Simulation summary

orthorhombic ordered Ta1.5Nb0.5Ru (Amm2, orthorhombic) | rev-vdW-DF2 (remark: doubtful: it includes the strain energy of another functional's geometry) | ΔE_mix vs. I4/mmm Ta2Ru and I4/mmm Nb2Ru: -2.158 meV per atom